Li₄Co₇O₁₆ [P2₁] by PET-OMat-S (machine-learned potential) -> Hill shear modulus 50.65 GPa, modulus of elasticity (Hill average) 130.6 GPa, ν (Hill average) 0.290, longitudinal acoustic velocity (polycrystalline average) 6.245 km s⁻¹, polycrystalline transverse sound velocity 3.398 km s⁻¹, elastic Debye temperature θD 528.1 K
potassium tetrafluoromanganate(II) (K₂MnF₄) [I4/mmm] by rSCAN -> largest atomic spin magnetic moment 4.606 Bohr magnetons; vs measured: ordered moment 4.54 μB (K2NiF4 type, single crystal, for Mn, 4.2 K, neutron scattering)
Hf₃CrSe₈ [P3̄m1] by HSE06 -> largest atomic spin magnetic moment 3.084 Bohr magnetons
NbW₃S₅Te₃ [P3m1], +3% equibiaxial strain in (0001) by r2SCAN -> mean density of states in a window of roughly ±0.4 eV centred on EF 0.244 states/eV per atom
NbS2 [R-3m], -2% uniaxial strain along [11-20] by r2SCAN+rVV10 -> atomic volume 20 Å³ per atom
Ag₂Sb₂MnSe₆ [C2/m] by r2SCAN -> mean density of states in a window of roughly ±0.4 eV centred on EF 0.384 states/eV per atom, degree of spin polarisation around EF 35.08 %, Hill shear modulus 21.09 GPa, modulus of elasticity (Hill average) 55.26 GPa, largest atomic spin magnetic moment 4.289 Bohr magnetons, ν (Hill average) 0.310
ScBi₃Sb₂Te₉ [P3m1] by MACE-MPA-0+D3(BJ) (machine-learned potential) -> heat of formation -0.4 eV per atom
C₂₂H₁₂Te₄ [P1̄] by LDA -> electron effective mass m* 1.47 m_0